Formula	Symmetry	Case	Functional	Result
L12 Ni3Fe	Pm-3m	Nb substituting for Fe, 1 in 8	MACE-MPA-0 (machine-learned potential)	substitution energy -0.24 eV
Pt3Ni4	R3m	-	GGA-PBEsol	density of states within about 0.4 eV of the Fermi level 1.467 states/eV per atom; spin polarisation near the Fermi level -52.04 %; largest spin moment on one atom 0.804 μB